Computed values

Compound & Space group & System & Functional & Remark & Result \\
\hline
Cu$_4$YO$_8$Cl & I4/mmm & element: Li & DFT-r2SCAN & - & mean binding energy of lithium in the interstices 4.88 eV per atom; mean lithium intercalation potential 4.88 V; relative volume change on filling with lithium 0.4 %; incorporated Li content x (atoms/f.u.) 1; E$_{hull}$ of the Li-filled phase (that phase excluded from the hull) 140 meV/atom \\
CoVO4 & Cmcm & element: Li & r²SCAN+U & - & mean binding energy of lithium in the interstices 4.08 eV per atom; mean lithium intercalation potential 4.08 V; relative volume change on filling with lithium 17.8 %; incorporated Li content x (atoms/f.u.) 1; E$_{hull}$ of the Li-filled phase (that phase excluded from the hull) 4 meV/atom \\
CrO$_5$As & Cc & element: Li & DFT-r2SCAN & - & mean binding energy of lithium in the interstices 3.24 eV per atom; mean lithium intercalation potential 3.24 V; relative volume change on filling with lithium 4.9 %; incorporated Li content x (atoms/f.u.) 1; E$_{hull}$ of the Li-filled phase (that phase excluded from the hull) 147 meV/atom \\
vanadium(V) oxide & C2/m & element: Li & r²SCAN+rVV10 & - & mean binding energy of lithium in the interstices 3.76 eV per atom; mean lithium intercalation potential 3.76 V; relative volume change on filling with lithium 2.8 %; incorporated Li content x (atoms/f.u.) 0.5; E$_{hull}$ of the Li-filled phase (that phase excluded from the hull) 25 meV/atom \\
silver copper oxide AgCuO$_2$ & C2/m & element: Li & DFT-r2SCAN & - & mean binding energy of lithium in the interstices 2.74 eV per atom; mean lithium intercalation potential 2.74 V; relative volume change on filling with lithium 53.4 %; E$_{hull}$ of the Li-filled phase (that phase excluded from the hull) 89 meV/atom; average lithium insertion voltage 2.74 V \\
bismuth chromium oxide BiCrO$_4$ & I4$_1$/amd & - & DFT-r2SCAN & - & mean binding energy of lithium in the interstices 2.52 eV per atom; relative volume change on filling with lithium 6.3 %; mean lithium intercalation potential 2.52 V; incorporated Li content x (atoms/f.u.) 1; E$_{hull}$ of the Li-filled phase (that phase excluded from the hull) 141 meV/atom \\
strontium metaniobate & Amm2 & element: Li & DFT-r2SCAN & - & mean binding energy of lithium in the interstices 1.56 eV per atom; mean lithium intercalation potential 1.56 V; relative volume change on filling with lithium 3.1 %; E$_{hull}$ of the Li-filled phase (that phase excluded from the hull) 46 meV/atom; maximum lattice strain upon complete lithium intercalation 1.7 % \\
lithium niobium vanadium oxide Li$_2$NbV$_3$O$_8$ & P4$_3$32 & element: Li & r²SCAN+U & - & mean binding energy of lithium in the interstices 0.98 eV per atom; mean lithium intercalation potential 0.98 V; relative volume change on filling with lithium 0.5 %; incorporated Li content x (atoms/f.u.) 0.25; E$_{hull}$ of the Li-filled phase (that phase excluded from the hull) 35 meV/atom \\
manganese titanium fluoride MnTiF$_8$ & Imm2 & element: Li & r²SCAN+U & - & mean binding energy of lithium in the interstices 5.30 eV per atom; mean lithium intercalation potential 5.30 V; relative volume change on filling with lithium 10.3 %; incorporated Li content x (atoms/f.u.) 1; E$_{hull}$ of the Li-filled phase (that phase excluded from the hull) 41 meV/atom \\
PbVF7 & Pm & element: Li & r²SCAN+U & - & mean binding energy of lithium in the interstices 4.74 eV per atom; mean lithium intercalation potential 4.74 V; relative volume change on filling with lithium 8.9 %; incorporated Li content x (atoms/f.u.) 1; E$_{hull}$ of the Li-filled phase (that phase excluded from the hull) 41 meV/atom \\
GdCu6O8Cl & Fm-3m & - & DFT-r2SCAN & - & mean binding energy of lithium in the interstices 2.49 eV per atom; relative volume change on filling with lithium 5.9 %; mean lithium intercalation potential 2.49 V; incorporated Li content x (atoms/f.u.) 1; E$_{hull}$ of the Li-filled phase (that phase excluded from the hull) 52 meV/atom \\
chromium vanadium oxide CrV$_2$O$_7$ & C2 & element: Li & DFT-r2SCAN & - & mean binding energy of lithium in the interstices 4.43 eV per atom; mean lithium intercalation potential 4.43 V; relative volume change on filling with lithium 2.6 %; incorporated Li content x (atoms/f.u.) 1; E$_{hull}$ of the Li-filled phase (that phase excluded from the hull) -12 meV/atom \\
manganese tetrafluoride & C2 & element: Li & r²SCAN+U & - & mean binding energy of lithium in the interstices 5.70 eV per atom; mean lithium intercalation potential 5.70 V; relative volume change on filling with lithium 11.1 %; incorporated Li content x (atoms/f.u.) 0.5; E$_{hull}$ of the Li-filled phase (that phase excluded from the hull) 21 meV/atom \\
copper metavanadate & P$\bar{1}$ & element: Li & DFT-r2SCAN & - & mean binding energy of lithium in the interstices 3.11 eV per atom; mean lithium intercalation potential 3.11 V; relative volume change on filling with lithium 6.4 %; incorporated Li content x (atoms/f.u.) 1; E$_{hull}$ of the Li-filled phase (that phase excluded from the hull) 7 meV/atom \\
cobalt manganese fluoride CoMnF$_8$ & P$\bar{1}$ & element: Li & r²SCAN+U & - & mean binding energy of lithium in the interstices 6.99 eV per atom; mean lithium intercalation potential 6.99 V; relative volume change on filling with lithium 27.4 %; incorporated Li content x (atoms/f.u.) 1; E$_{hull}$ of the Li-filled phase (that phase excluded from the hull) 14 meV/atom \\
ErCrO4 & I41/a & element: Li & r²SCAN+U & 4f levels left out & mean binding energy of lithium in the interstices 2.69 eV per atom; mean lithium intercalation potential 2.69 V; relative volume change on filling with lithium 21.2 %; incorporated Li content x (atoms/f.u.) 2; E$_{hull}$ of the Li-filled phase (that phase excluded from the hull) 82 meV/atom \\
cobalt tetrafluoride & I4$_1$md & element: Li & r²SCAN+U & - & mean binding energy of lithium in the interstices 6.81 eV per atom; mean lithium intercalation potential 6.81 V; relative volume change on filling with lithium 11.2 %; E$_{hull}$ of the Li-filled phase (that phase excluded from the hull) 57 meV/atom; average lithium insertion voltage 6.81 V \\
Bi2CoFeO6 & P4mm & element: Li & r²SCAN+U & - & mean binding energy of lithium in the interstices 2.12 eV per atom; mean lithium intercalation potential 2.12 V; relative volume change on filling with lithium 20.6 %; incorporated Li content x (atoms/f.u.) 1; E$_{hull}$ of the Li-filled phase (that phase excluded from the hull) 96 meV/atom \\
chromium dioxide & Pbcn & element: Li & r²SCAN+U & - & mean binding energy of lithium in the interstices 3.11 eV per atom; mean lithium intercalation potential 3.11 V; relative volume change on filling with lithium 17.4 %; E$_{hull}$ of the Li-filled phase (that phase excluded from the hull) 101 meV/atom; average lithium insertion voltage 3.11 V \\
copper nickel fluoride CuNiF$_6$ & P$\bar{1}$ & element: Li & DFT-r2SCAN & - & mean binding energy of lithium in the interstices 5.69 eV per atom; mean lithium intercalation potential 5.69 V; relative volume change on filling with lithium 11.1 %; incorporated Li content x (atoms/f.u.) 1; E$_{hull}$ of the Li-filled phase (that phase excluded from the hull) 28 meV/atom \\
nickel trifluoride & R$\bar{3}$ & element: Li & r²SCAN+U & - & mean binding energy of lithium in the interstices 5.85 eV per atom; mean lithium intercalation potential 5.85 V; relative volume change on filling with lithium 17.2 %; incorporated Li content x (atoms/f.u.) 1; E$_{hull}$ of the Li-filled phase (that phase excluded from the hull) 9 meV/atom \\
Y-Co-Ga compound YCoGa$_5$ & P4/mmm & element: Li & DFT-r2SCAN & - & mean binding energy of lithium in the interstices -0.02 eV per atom; mean lithium intercalation potential -0.02 V; relative volume change on filling with lithium 20.7 %; incorporated Li content x (atoms/f.u.) 2; E$_{hull}$ of the Li-filled phase (that phase excluded from the hull) 123 meV/atom \\
CoF3 & C2/c & element: Li & r²SCAN+U & - & mean binding energy of lithium in the interstices 4.83 eV per atom; mean lithium intercalation potential 4.83 V; relative volume change on filling with lithium 5.8 %; incorporated Li content x (atoms/f.u.) 0.5; E$_{hull}$ of the Li-filled phase (that phase excluded from the hull) 38 meV/atom \\
iron aluminum niobium oxide FeAlNbO$_6$ & P1 & element: Li & r²SCAN+U & - & mean binding energy of lithium in the interstices 5.23 eV per atom; mean lithium intercalation potential 5.23 V; relative volume change on filling with lithium 1.1 %; E$_{hull}$ of the Li-filled phase (that phase excluded from the hull) 57 meV/atom; average lithium insertion voltage 5.23 V \\
CuSeO4 & Cmcm & - & DFT-r2SCAN & - & mean binding energy of lithium in the interstices 3.03 eV per atom; relative volume change on filling with lithium 31.9 %; mean lithium intercalation potential 3.03 V; incorporated Li content x (atoms/f.u.) 1; E$_{hull}$ of the Li-filled phase (that phase excluded from the hull) 166 meV/atom \\
CaFeF6 & P-1 & element: Li & r²SCAN+U & - & mean binding energy of lithium in the interstices 6.31 eV per atom; mean lithium intercalation potential 6.31 V; relative volume change on filling with lithium 6.8 %; incorporated Li content x (atoms/f.u.) 1; E$_{hull}$ of the Li-filled phase (that phase excluded from the hull) 29 meV/atom \\
MnAsO4 & C2/c & element: Li & r²SCAN+U & - & mean binding energy of lithium in the interstices 3.55 eV per atom; mean lithium intercalation potential 3.55 V; relative volume change on filling with lithium 11.3 %; incorporated Li content x (atoms/f.u.) 1; E$_{hull}$ of the Li-filled phase (that phase excluded from the hull) -7 meV/atom \\
FeCrVO7 & P1 & element: Li & r²SCAN+U & - & mean binding energy of lithium in the interstices 3.75 eV per atom; mean lithium intercalation potential 3.75 V; relative volume change on filling with lithium -3.9 %; incorporated Li content x (atoms/f.u.) 1; E$_{hull}$ of the Li-filled phase (that phase excluded from the hull) 47 meV/atom \\
Co2P3O10 & P21 & element: Li & r²SCAN+U & - & mean binding energy of lithium in the interstices 4.93 eV per atom; mean lithium intercalation potential 4.93 V; relative volume change on filling with lithium 1.7 %; E$_{hull}$ of the Li-filled phase (that phase excluded from the hull) -4 meV/atom; average lithium insertion voltage 4.93 V \\
manganese dioxide & I4$_1$/amd & element: Li & r²SCAN+U & - & mean binding energy of lithium in the interstices 3.48 eV per atom; mean lithium intercalation potential 3.48 V; relative volume change on filling with lithium 8.9 %; incorporated Li content x (atoms/f.u.) 0.5; E$_{hull}$ of the Li-filled phase (that phase excluded from the hull) 86 meV/atom \\
lithium titanium vanadium oxide LiTi$_2$V$_2$O$_6$ & C2/m & element: Li & DFT-HSE06 & - & mean binding energy of lithium in the interstices 1.52 eV per atom; mean lithium intercalation potential 1.52 V; relative volume change on filling with lithium 3.0 %; calculated band gap after filling with lithium 2.16 eV; maximum lattice strain upon complete lithium intercalation 1.7 %; average lithium insertion voltage 1.52 V \\
cubic perovskite strontium cobaltite & Pm$\bar{3}$m & element: Li & r²SCAN+U & - & mean binding energy of lithium in the interstices 3.19 eV per atom; mean lithium intercalation potential 3.19 V; relative volume change on filling with lithium 22.7 %; E$_{hull}$ of the Li-filled phase (that phase excluded from the hull) 67 meV/atom \\